Compound; System; Theory; Remark; Result
bare (0001) face of beta-Si₃N₄; "C atom (bonded to 3 H and C; 3.3 Å above the adsorbate-free surface's top heavy atom; one of 5 alike) of intact adsorbed SiH2(NHtBu)2, areal coverage of 0.67 per square nanometer"; PBEsol ΔSCF on r²SCAN+rVV10 geometries; "not checked against measurements; the surface is metastable, as it has a lower form; partly dissociated, with a bond stretched by over 18%; at best metastable, as a reacted form is lower"; core-level C 1s binding-energy shift (relative to C bonded to 3 H and C in gaseous SiH2(NHtBu)2) 0.36 eV
clean α-quartz SiO₂(0001), reconstructed with Si–O–Si bridges; "C atom (in C3H8N; bonded to 3 H and N) of the adsorbed product of the step Hf(NEtMe)4 → Hf(NEtMe)3* + NEtMe*, areal coverage of 0.70 per square nanometer"; HSE06 ΔSCF on r²SCAN+rVV10 geometries; "not checked against measurements; the product may have lower forms"; core-level C 1s binding-energy shift (relative to C bonded to 3 H and N in gaseous Hf(NEtMe)4, a mean over 4 such atoms) 0.86 eV